DFT results

Compound & Symmetry & Theory & Remark & Mixing energy relative to NbWO4 and NbRuO4 in the P21/c structure [meV/atom] \\
\hline
Nb2RuWO8 & P-1 & PBE & doubtful: the cell and its end members may not have kept one structure & -57.86 \\